transition-state theory on r2SCAN+rVV10 gives WCl5 adsorbed on a-SiO$_2$ (4.1 OH/nm²) (slab cell with a surface area of 1.45 nm²) (remark: not checked against measurements; one patch of a glass that a learned potential made; the slab has a lower form) a Arrhenius activation energy of molecular desorption (250 °C) of 1.09 eV, a log10 of the prefactor of molecular desorption in s⁻¹ (250 °C) of 18.0, a log10 of the rate constant of molecular desorption in s⁻¹ (150 °C) of 5.0, a log10 of the rate constant of molecular desorption in s⁻¹ (250 °C) of 7.5, a log10 of the rate constant of molecular desorption in s⁻¹ (350 °C) of 9.2 and a log10 of the rate constant of molecular desorption in s⁻¹ (450 °C) of 10.4. transition-state theory on optB88-vdW//r2SCAN+rVV10 gives Mo(CO)6 adsorbed on a full inhibitor layer of butylphosphonic acid (bound by BuPO3H2 → PC4H10O3* + ½ H2; 5.4 per nm²), less one molecule per cell, on bare W(110) (1.48 nm² cell) (remark: not checked against measurements; the reference layer relaxed to a lower form; with estimated vibrations) a Arrhenius activation energy of molecular desorption (250 °C) of 0.59 eV, a log10 of the rate constant of molecular desorption in s⁻¹ (150 °C) of 9.3, a log10 of the rate constant of molecular desorption in s⁻¹ (250 °C) of 10.7 and a log10 of the rate constant of molecular desorption in s⁻¹ (350 °C) of 11.6. transition-state theory on HSE06-D3(BJ)//r2SCAN+rVV10 gives MoCl5 adsorbed on a full inhibitor layer of aniline (bound by aniline + OH* → C6H6N* + H2O; 4.5 per nm²) on a-Al$_2$O$_3$ (7.2 OH/nm²) (slab cell with a surface area of 1.11 nm²) (remark: not checked against measurements; its electronic state is in doubt; one patch of a glass that a learned potential made; the slab has a lower form; with estimated vibrations) a Arrhenius activation energy of molecular desorption (400 °C) of 0.46 eV, a log10 of the rate constant of molecular desorption in s⁻¹ (250 °C) of 12.0 and a log10 of the rate constant of molecular desorption in s⁻¹ (400 °C) of 13.1. transition-state theory on r2SCAN+rVV10 gives Mo(CO)6 adsorbed on a full inhibitor layer of HCOOH (bound by HCOOH + NH2* → CHO2* + NH3; 4.3 per nm²), less one molecule per cell, on amorphous Si$_3$N$_4$ with surface densities of 4.3 NH$_2$ and 4.3 NH per nm² (slab cell with a surface area of 1.16 nm²) (remark: not checked against measurements; one patch of a glass that a learned potential made; the slab has a lower form; with estimated vibrations) a Arrhenius activation energy of molecular desorption (250 °C) of 0.55 eV, a log10 of the prefactor of molecular desorption in s⁻¹ (250 °C) of 16.4, a log10 of the rate constant of molecular desorption in s⁻¹ (150 °C) of 9.8, a log10 of the rate constant of molecular desorption in s⁻¹ (250 °C) of 11.1 and a log10 of the rate constant of molecular desorption in s⁻¹ (350 °C) of 11.9. transition-state theory on HSE06-D3(BJ)//r2SCAN+rVV10 predicts that bis(ethylcyclopentadienyl)ruthenium adsorbed on a full inhibitor layer of trimethoxy(propyl)silane (bound by Si(nPr)(OMe)3 + H* → SiC5H13O2* + CH4O; 2.5 per nm²) on a-HfO$_2$ (6.7 OH/nm²) (slab cell with a surface area of 1.19 nm²) (remark: not checked against measurements; one patch of a glass that a learned potential made; with estimated vibrations) has a Arrhenius activation energy of molecular desorption (250 °C) of 0.63 eV, a log10 of the rate constant of molecular desorption in s⁻¹ (150 °C) of 10.7 and a log10 of the rate constant of molecular desorption in s⁻¹ (250 °C) of 12.2. transition-state theory on r2SCAN+rVV10 predicts that tricarbonyl(trimethylenemethane)ruthenium adsorbed on a full inhibitor layer of aniline (bound by aniline + OH* → C6H6N* + H2O; 4.2 per nm²), less one molecule per cell, on Cu$_2$O(100) model of the Cu native oxide, with 5.6 bridging OH sites per nm² (slab cell with a surface area of 1.43 nm²) (remark: not checked against measurements; with estimated vibrations) has a Arrhenius activation energy of molecular desorption (250 °C) of 0.56 eV, a log10 of the prefactor of molecular desorption in s⁻¹ (250 °C) of 17.6, a log10 of the rate constant of molecular desorption in s⁻¹ (150 °C) of 10.9, a log10 of the rate constant of molecular desorption in s⁻¹ (250 °C) of 12.2 and a log10 of the rate constant of molecular desorption in s⁻¹ (350 °C) of 13.0. transition-state theory on HSE06-D3(BJ)//r2SCAN+rVV10 predicts that tetrakis(dimethylamido)hafnium adsorbed on a full inhibitor layer of trimethoxy(propyl)silane (bound by Si(nPr)(OMe)3 + H* → SiC5H13O2* + CH4O; 2.0 per nm²), less one molecule per cell, on a-TiO$_2$ (4.1 OH/nm²) (slab cell with a surface area of 1.46 nm²) (remark: not checked against measurements; one patch of a glass that a learned potential made; with estimated vibrations) has a Arrhenius activation energy of molecular desorption (250 °C) of 0.98 eV, a log10 of the rate constant of molecular desorption in s⁻¹ (150 °C) of 7.5, a log10 of the rate constant of molecular desorption in s⁻¹ (250 °C) of 9.7 and a log10 of the rate constant of molecular desorption in s⁻¹ (350 °C) of 11.2. transition-state theory on rev-vdW-DF2//r2SCAN+rVV10 gives (diethylamino)trimethylsilane adsorbed on Mo(110) (clean surface) (slab cell with a surface area of 1.12 nm²) (remark: this method missed its lab check on desorption) a Arrhenius activation energy of molecular desorption (250 °C) of 0.93 eV, a log10 of the rate constant of molecular desorption in s⁻¹ (150 °C) of 7.9, a log10 of the rate constant of molecular desorption in s⁻¹ (250 °C) of 10.0, a log10 of the rate constant of molecular desorption in s⁻¹ (350 °C) of 11.4 and a log10 of the rate constant of molecular desorption in s⁻¹ (450 °C) of 12.4. transition-state theory on rev-vdW-DF2//r2SCAN+rVV10 gives tetrakis(dimethylamido)hafnium adsorbed on a full inhibitor layer of 1,3-dimethylimidazol-2-ylidene (bound by IMe → C5H7N2* + ½ H2; 3.8 per nm²), less one molecule per cell, on Ru(0001) (clean surface) (slab cell with a surface area of 1.57 nm²) (remark: not checked against measurements; with estimated vibrations) a Arrhenius activation energy of molecular desorption (250 °C) of 0.74 eV, a log10 of the rate constant of molecular desorption in s⁻¹ (150 °C) of 10.3, a log10 of the rate constant of molecular desorption in s⁻¹ (250 °C) of 12.0 and a log10 of the rate constant of molecular desorption in s⁻¹ (350 °C) of 13.1. transition-state theory on r2SCAN+rVV10 predicts that bis(2,4-dimethylpentadienyl)ruthenium adsorbed on clean C54-TiSi$_2$(001) (slab cell with a surface area of 1.57 nm²) (remark: not checked against measurements; crowded by its periodic images; includes a rearrangement of the surface; the adsorbed molecule has a nearly broken bond; the slab has a lower form) has a Arrhenius activation energy of molecular desorption (250 °C) of 3.73 eV, a log10 of the prefactor of molecular desorption in s⁻¹ (250 °C) of 18.5, a log10 of the rate constant of molecular desorption in s⁻¹ (150 °C) of -25.9, a log10 of the rate constant of molecular desorption in s⁻¹ (250 °C) of -17.4, a log10 of the rate constant of molecular desorption in s⁻¹ (350 °C) of -11.7 and a log10 of the rate constant of molecular desorption in s⁻¹ (450 °C) of -7.5. transition-state theory on rev-vdW-DF2//r2SCAN+rVV10 predicts that tetraisopropoxohafnium adsorbed on amorphous WO$_3$ surface bearing 4.1 OH groups per square nanometer, a model of the native oxide on W metal (slab cell with a surface area of 1.46 nm²) (remark: not checked against measurements; one patch of a glass that a learned potential made) has a Arrhenius activation energy of molecular desorption (250 °C) of 1.83 eV, a log10 of the rate constant of molecular desorption in s⁻¹ (150 °C) of 1.2, a log10 of the rate constant of molecular desorption in s⁻¹ (250 °C) of 5.4, a log10 of the rate constant of molecular desorption in s⁻¹ (350 °C) of 8.2 and a log10 of the rate constant of molecular desorption in s⁻¹ (450 °C) of 10.2. transition-state theory on optB88-vdW//r2SCAN+rVV10 predicts that bis(ethylcyclopentadienyl)ruthenium adsorbed on a full inhibitor layer of butylphosphonic acid (bound by BuPO3H2 + OH* → PC4H10O3* + H2O; 4.5 per nm²) on hydroxylated ZrO$_2$($\bar{1}$11) in the monoclinic phase, with 4.5 bridging OH/nm² (slab cell with a surface area of 1.33 nm²) (remark: not checked against measurements; the reference layer relaxed to a lower form; with estimated vibrations) has a Arrhenius activation energy of molecular desorption (250 °C) of 0.98 eV, a log10 of the rate constant of molecular desorption in s⁻¹ (150 °C) of 6.6, a log10 of the rate constant of molecular desorption in s⁻¹ (250 °C) of 8.8 and a log10 of the rate constant of molecular desorption in s⁻¹ (350 °C) of 10.3. transition-state theory on optB88-vdW//r2SCAN+rVV10 predicts that MoF6 adsorbed on a full inhibitor layer of 3-hexyne (bound by hexyne → C6H9* + ½ H2; 2.8 per nm²) on pristine TiN(100) (slab cell with a surface area of 1.78 nm²) (remark: not checked against measurements; its electronic state is in doubt; with estimated vibrations) has a Arrhenius activation energy of molecular desorption (400 °C) of 3.11 eV, a log10 of the rate constant of molecular desorption in s⁻¹ (250 °C) of -13.2, a log10 of the rate constant of molecular desorption in s⁻¹ (400 °C) of -6.5 and a log10 of the rate constant of molecular desorption in s⁻¹ (550 °C) of -2.3. transition-state theory on rev-vdW-DF2//r2SCAN+rVV10 predicts that HfCl4 adsorbed on a full inhibitor layer of aniline (bound by aniline → C6H6N* + ½ H2; 3.9 per nm²) on Cu(100) (clean surface) (slab cell with a surface area of 1.01 nm²) (remark: not checked against measurements; with estimated vibrations) has a Arrhenius activation energy of molecular desorption (250 °C) of 0.41 eV, a log10 of the rate constant of molecular desorption in s⁻¹ (150 °C) of 11.6 and a log10 of the rate constant of molecular desorption in s⁻¹ (250 °C) of 12.5. transition-state theory on ωB97M-V//r2SCAN+rVV10 predicts that MoOF4 adsorbed on a-Ta$_2$O$_5$ (4.7 OH/nm²) (slab cell with a surface area of 1.27 nm²) (remark: not checked against measurements; includes a surface proton's move; one patch of a glass that a learned potential made; the slab has a lower form) has a Arrhenius activation energy of molecular desorption (250 °C) of 1.61 eV, a log10 of the rate constant of molecular desorption in s⁻¹ (150 °C) of -0.9, a log10 of the rate constant of molecular desorption in s⁻¹ (250 °C) of 2.8, a log10 of the rate constant of molecular desorption in s⁻¹ (350 °C) of 5.2 and a log10 of the rate constant of molecular desorption in s⁻¹ (450 °C) of 7.0.